DFT results

Calculations on Mn2CoSn (F-43m) (at 15 GPa) with PBEsol+DMFT yield a maximum long-time d-shell magnetic moment in the paramagnetic phase of 3.271 μB and a largest instantaneous d-electron local moment of 3.482 μB.

With DFT-r2SCAN, we obtain for Cd2Mn2SSe3 (P1) (+2.4% uniaxial strain along [001]) a unit-cell edge length a of 4.137 Å, a b-axis length of 6.810 Å, a c lattice constant of 7.452 Å, a density of 4.774 g/cm^3, an average nearest-neighbor distance of 2.529 Å and a shortest S nearest-neighbour distance of 2.457 Å.